DFT results

LDA gives Br3OSb in C2/m (remark: doubtful: the average over energy may be far from the value at the Fermi level itself, and can even change the other way) a density of states within about 0.4 eV of the Fermi energy of 0.376 states/eV per atom.

PBEsol gives TiSnS4 in Imma a ΔHf of -0.9 eV atom⁻¹.

PW91 gives the v_In[0] defect in wurtzite indium(III) arsenide in P63mc (under -3% of biaxial strain in the (0001) plane, 36-atom cell, In-rich) (remark: doubtful: it includes the strain energy of another functional's geometry) a formation energy of 2.4 eV.

PBEsol gives the v_N[0] defect (next to 2 Ga and 4 Sc) in Al3GaN8Sc4 in Pm (32-atom cell, from the pure elements) a formation energy of 3.4 eV.